Calculated properties

| Crystal | Symmetry | Case | Functional | Result |
|---|---|---|---|---|
| TaWS2Se2 | P3m1 | +2.4% biaxial strain in the (0001) plane | r²SCAN+D3(BJ) | density of states within about 0.2 eV of the Fermi energy 0.413 states/eV per atom; elastic strain energy 17.66 meV atom⁻¹; average in-plane normal stress (+ tensile, − compressive) 5.736 GPa |
| CeZrNi4 | F-43m | uniaxial [111] strain of +2% | GGA-PBEsol | density of states within about 0.2 eV of the Fermi energy 1.502 states/eV per atom; elastic strain energy 3.088 meV atom⁻¹; uniaxial stress (tension positive) 3.568 GPa |